{"compound": "GaAl3P3Sb", "space_group": "Cm", "method": "DFT (r2SCAN)", "electron band mass [m0]": 0.19}
{"compound": "La₂YMg", "space_group": "Pmmm", "method": "MS0", "average DOS within approximately ±0.2 eV of the Fermi level [states/eV per atom]": 1.154, "mean magnitude of the group velocity on the Fermi surface [10⁵ m/s]": 2.607}
{"compound": "La₄Pt", "space_group": "P2/m", "method": "PBEsol+SOC", "average DOS within approximately ±0.2 eV of the Fermi level [states/eV per atom]": 1.380}
{"compound": "Zr₂VAl₃", "space_group": "R3̄m", "system": "-2.4% strain applied along the [0001] axis", "method": "DFT (r2SCAN)", "lattice parameter along the a axis [Å]": 5.338, "lattice parameter c [Å]": 12.75, "crystallographic density Dx [g/cm3]": 4.978, "mean distance to the closest neighbouring atom [Å]": 2.763, "distance from vanadium to the closest atom in its first coordination shell [Å]": 2.624, "distance from V to its farthest first-shell neighbor [Å]": 2.624}
{"compound": "La₃SnO", "space_group": "Pm3̄m", "method": "AM05", "VRH Poisson's ratio": 0.277, "longitudinal sound speed in the polycrystalline material [km s⁻¹]": 4.184, "transverse acoustic velocity vT in polycrystalline form [km s⁻¹]": 2.322, "Debye temperature from elastic constants [K]": 263.8}
{"compound": "Hg₂TeSe", "space_group": "Pmn2₁", "method": "BEEF-vdW", "highest Gamma-point phonon wavenumber of the calculated cell [cm⁻¹]": 160.0, "E_mix (ref. HgSe and HgTe, both Pnma) [meV atom⁻¹]": 9.145}
{"compound": "MgNaAgSnS₄", "space_group": "I4̄", "system": "+2.4% strain applied along the [001] axis", "method": "DD-RSH-CAM", "computed direct gap Eg,dir [eV]": 3.361}
{"compound": "Ni₇Ag", "space_group": "Fm3̄m", "system": "constrained to the Pd₇Ag lattice", "method": "MACE-MPA-0 (machine-learned potential)", "lowest zone-centre optic mode frequency (negative when imaginary) [cm⁻¹]": -74.18}
{"compound": "Fe₂CoGe", "space_group": "P4/mmm", "method": "DFT (r2SCAN)", "remark": "without LO-TO splitting", "highest Γ-point phonon frequency [cm⁻¹]": 279}
{"compound": "Rb₂YScSe₄", "space_group": "P2/m", "system": "+1.2% strain applied along the [001] axis", "method": "DFT (PBEsol)", "volume [Å³ per atom]": 28}
{"compound": "Al₂Cu₃Ge", "space_group": "R3̄m", "method": "DFT (r2SCAN)", "average DOS within approximately ±0.2 eV of the Fermi level [states/eV per atom]": 0.349, "orientationally averaged unscreened plasma frequency [eV]": 6.949, "ħω_p,ab [eV]": 7.218, "Drude plasma energy ħω_p along the c axis [eV]": 6.376, "mean ρ0 × λ over crystal directions [10⁻¹⁶ Ω m²]": 9.005, "product of resistivity and electron mean free path in the ab plane [10⁻¹⁶ Ω m²]": 8.607}
{"compound": "SrYZn", "space_group": "P4/nmm", "method": "DFT-LDA", "average DOS within approximately ±0.2 eV of the Fermi level [states/eV per atom]": 1.253}
{"compound": "SiGeN2O", "space_group": "P21", "method": "DFT (r2SCAN)", "volume [Å³ per atom]": 13}
{"compound": "Ta₅Fe", "space_group": "P4/mmm", "system": "(100)-plane biaxial strain: -2.4%", "method": "hybrid DFT (HSE06)", "volume [Å³ per atom]": 17}
{"compound": "CuAl₃P₂Se₂", "space_group": "P4̄m2", "system": "(001)-plane biaxial strain: +2%, cell clamped out of plane", "method": "DFT (PBEsol)", "remark": "without LO-TO splitting", "highest Γ-point phonon frequency [cm⁻¹]": 423}
{"compound": "ZrTaV₄", "space_group": "F4̄3m", "method": "mBEEF", "volume [Å³ per atom]": 15}
{"compound": "CsAcF₄", "space_group": "P4/mmm", "system": "+2% strain applied along the [001] axis", "method": "rSCAN", "computed direct gap Eg,dir [eV]": 6.901}
{"compound": "HfIrCu", "space_group": "Cmcm", "system": "(010)-plane biaxial strain: +0.8%", "method": "AM05", "average DOS within approximately ±0.2 eV of the Fermi level [states/eV per atom]": 0.578, "energy difference ΔE with respect to the unstrained lattice [meV atom⁻¹]": 1.675, "mean in-plane stress σ∥ (positive = tensile) [GPa]": 2.247}
{"compound": "InAlP₂", "space_group": "P4̄m2", "system": "under 2 GPa pressure", "method": "DFT-LDA", "remark": "without LO-TO splitting", "highest Γ-point phonon frequency [cm⁻¹]": 441}
{"compound": "LaTiRh₂Zn", "space_group": "I4̄m2", "system": "constrained to the LaTiPt₂Zn lattice", "method": "hybrid DFT (HSE06)", "average DOS within approximately ±0.2 eV of the Fermi level [states/eV per atom]": 0.527}
{"compound": "NaLiClI", "space_group": "Cc", "method": "PET-OMat-S (machine-learned potential)", "volume [Å³ per atom]": 31}
{"compound": "Te2Se", "space_group": "R3m", "system": "+1.2% biaxial strain in the (0001) plane", "method": "DFT-LDA", "computed energy gap [eV]": 0.3}
{"compound": "CaPt₃Ga₄", "space_group": "P4/mmm", "system": "constrained to the SrPt₃Ga₄ lattice", "method": "hybrid DFT (HSE06)", "average DOS within approximately ±0.2 eV of the Fermi level [states/eV per atom]": 0.366}
{"compound": "Cs₂TiF₄Cl₂", "space_group": "C2/m", "system": "under 3 GPa pressure", "method": "HISS", "volume [Å³ per atom]": 21}
{"compound": "Be₅STe₄", "space_group": "R3m", "system": "(101̄0)-plane biaxial strain: +1%", "method": "DFT (PBEsol)", "computed direct gap Eg,dir [eV]": 1.757}
{"compound": "FrTlIBr", "space_group": "P2/m", "method": "mBEEF", "volume [Å³ per atom]": 50}
{"compound": "double perovskite La₂FeCoO₆", "space_group": "R3̄", "method": "SevenNet-l3i5 (machine-learned potential)", "volume [Å³ per atom]": 12}
{"compound": "CaCu2Al3", "space_group": "P6/mmm", "method": "DFT (r2SCAN)", "average DOS within approximately ±0.2 eV of the Fermi level [states/eV per atom]": 0.253, "orientationally averaged unscreened plasma frequency [eV]": 5.541, "ħω_p,ab [eV]": 5.531, "Drude plasma energy ħω_p along the c axis [eV]": 5.562, "mean ρ0 × λ over crystal directions [10⁻¹⁶ Ω m²]": 14.66, "product of resistivity and electron mean free path in the ab plane [10⁻¹⁶ Ω m²]": 14.50}
{"compound": "CuPS₃", "space_group": "P4₂/mnm", "system": "under 6 GPa pressure", "method": "DFT (r2SCAN)", "remark": "without LO-TO splitting", "highest Γ-point phonon frequency [cm⁻¹]": 592}
{"compound": "Cs2SeN2", "space_group": "R-3m", "method": "DFT (PBEsol)", "remark": "without LO-TO splitting", "highest Γ-point phonon frequency [cm⁻¹]": 2206}
{"compound": "NiTiAl2", "space_group": "P3m1", "method": "SevenNet-l3i5 (machine-learned potential)", "remark": "without LO-TO splitting", "highest Γ-point phonon frequency [cm⁻¹]": 358}
{"compound": "Rb₂MgCdF₆", "space_group": "Fm3̄m", "method": "HSEsol", "computed direct gap Eg,dir [eV]": 7.184}